DFT results

Au$_3$Se$_5$ (P1, #1) was studied in r2SCAN+rVV10, where its ΔH$_f$ equals 0.04 eV atom⁻¹.
Within DFT (r2SCAN), NbNi$_{15}$Si$_4$ (P4/mmm, #123) is found to have a ΔH$_f$ of -0.39 eV atom⁻¹.
Within DFT (r2SCAN), ZrTiCo$_{11}$ (Imm2, #44) is found to have a ΔH$_f$ of -0.11 eV atom⁻¹.
RbF·H2O (Pnma) was studied in DFT (r2SCAN), where its ΔH$_f$ equals -1.80 eV atom⁻¹.